SiB₃(100)/Xe(100), coincidence cell 2; r2SCAN+rVV10; work of separation 0.228 J/m²; shortest distance across 3.10 Å; interface dipole 1.09 eV
MoS₂/PbI₂ vdW heterojunction; r2SCAN+rVV10; binding energy 11.8 meV/Å²; spacing 3.59 Å; interface dipole 0.0797 eV
Sm(0001)/Ba₂PdF₆(100); r2SCAN+rVV10 (remark: this method failed a lab check: work of separation); work of separation 4.30 J/m²
Pt(001) deposited on Sc₂O₃(110); r2SCAN+rVV10 with HSE06 band edges; electron barrier 3.21 eV
Fm-3m CdO(100) on Pnma MoO3(100); r2SCAN+rVV10; work of separation 0.423 J/m²; shortest distance across 2.52 Å; interface dipole -1.89 eV
hexagonal La(0001)/GaSe(0001) [P6₃/mmc]; r2SCAN+rVV10; shortest distance across 3.04 Å; interface dipole -2.05 eV
a-ZrO₂ covered by Co₃Hf; r²SCAN (remark: a learned potential made the glass); work function of the parted electrode 3.92 eV; unrelaxed work of separation 3.07 J/m²
NdOBr(001) with a cubic TaN(100) overlayer; r2SCAN+rVV10 with HSE06 band edges (remark: this method failed a lab check: a barrier's change between two metals on one substrate; 4f levels left out); electron barrier 0.641 eV; hole barrier 4.85 eV
K₂PtS₂(011)/BaMoO₄(001); r2SCAN+rVV10; work of separation 0.607 J/m²; shortest distance across 2.57 Å; interface dipole -0.893 eV
CuInSe₂(110) on top of tetragonal BaTiO₃(110); r2SCAN+rVV10 with HSE06 band edges; valence offset (film less substrate) 2.70 eV; conduction offset (film less substrate) 0.157 eV
BiOCl on SnSb2Te4; HSE06 with r2SCAN's spin-orbit shift; calculated lower sheet's gap 0.585 eV; calculated upper sheet's gap 3.51 eV
Th(100)/Al(100); r2SCAN+rVV10; work of separation 2.40 J/m²; shortest distance across 2.94 Å; contact potential -0.660 eV
PbS(100)/CdTe(100); r2SCAN+rVV10; work of separation 0.448 J/m²; shortest distance across 2.65 Å; interface dipole -0.871 eV
P6/mmm YCu5(10-10) on Cm B4C(010); r2SCAN+rVV10 with HSE06 band edges (remark: this method failed a lab check: a barrier's change between two metals on one substrate); electron barrier 2.36 eV; hole barrier 1.43 eV
Ag(110)/tetragonal BaTiO₃(110), coincidence cell 2; r2SCAN+rVV10 (remark: this method failed a lab check: work of separation); work of separation 0.903 J/m²
Pd₃Te₂(110)/hexagonal MoS₂(0001); r2SCAN+rVV10; shortest distance across 2.46 Å; interface dipole 0.154 eV
ZnGeP₂(110) on top of CuCl(110); r2SCAN+rVV10 with HSE06 band edges; valence offset (film less substrate) 0.280 eV; conduction offset (film less substrate) -0.216 eV
I4/m Ba2CaWO6(112) on F-43m ZnTe(110); r2SCAN+rVV10; work of separation 0.766 J/m²; shortest distance across 1.90 Å; interface dipole -0.955 eV
Ge(111)/Bi₂Te₃(0001); r2SCAN+rVV10; work of separation 0.561 J/m²; shortest distance across 2.75 Å; interface dipole 0.211 eV
Pt(001) deposited on SnO₂(110); r2SCAN+rVV10 (remark: this method failed a lab check: a work of adhesion's change between two substrates); work of separation 1.70 J/m²; work of adhesion (at most twice the metal's surface energy) 1.70 J/m²; contact angle 109 degrees
ZnO(10-10) on top of AlGaN₂(010) [wurtzite (10-10)]; r2SCAN+rVV10 with HSE06 band edges; valence offset (film less substrate) -0.410 eV; conduction offset (film less substrate) -2.28 eV
SiTe₂(0001)/triclinic HfZrO₄(101) [baddeleyite (-101)], coincidence cell 3; r2SCAN+rVV10; shortest distance across 2.01 Å; interface dipole -0.204 eV
AlGaAs₂(112) [zincblende (110)]/LaRhO₃(100), coincidence cell 3; r2SCAN+rVV10; work of separation 2.12 J/m²; shortest distance across 1.88 Å; interface dipole 0.856 eV
SnSe₂(0001) on top of MoSe₂(0001), coincidence cell 2; r2SCAN+rVV10 with HSE06 band edges; valence offset (film less substrate) -0.805 eV; conduction offset (film less substrate) -0.938 eV
Sc2O3 (R-3c); r²SCAN; electronic permittivity by r2SCAN 4.39 [experiment: Sc2O3 (Ia-3): electronic permittivity 3.96 (square of refractive index)]
rhombohedral LaAlO₃(10-11)/TiO₂(101) [P4₂/mnm], coincidence cell 2; r2SCAN+rVV10; work of separation 1.65 J/m²; shortest distance across 1.90 Å; interface dipole -1.40 eV
P63mc ZnO(10-10) on C2/m AlNbO4(001); r2SCAN+rVV10; work of separation 1.12 J/m²; shortest distance across 1.96 Å; interface dipole -0.0418 eV
Pm-3n Mo3Ge(100) on P42/mnm MgF2(110); r2SCAN+rVV10 (remark: this method failed a lab check: work of separation); work of separation 0.651 J/m²
a-Al₂O₃ covered by InTi; r2SCAN with HSE06 band edges (remark: a learned potential made the glass; doubtful); hole barrier 4.37 eV
Sr₅Ge₃ on top of Ge(110); r²SCAN; interface energy 0.280 J/m²
junction between Ga₀.₈₇₅In₀.₁₂₅As and In₀.₅Al₀.₄₃₇₅Ga₀.₀₆₂₅As (substrate: In₀.₃₇₅Al₀.₆₂₅As(001)); HSE06 + spin-orbit coupling; electron barrier from the first layer into the second 0.263 eV; hole barrier from the first layer into the second 0.300 eV; calculated first layer's gap 0.777 eV; calculated second layer's gap 1.34 eV
XeF₂(101)/InP(110); r2SCAN+rVV10; work of separation 0.858 J/m²; shortest distance across 2.02 Å; interface dipole 0.931 eV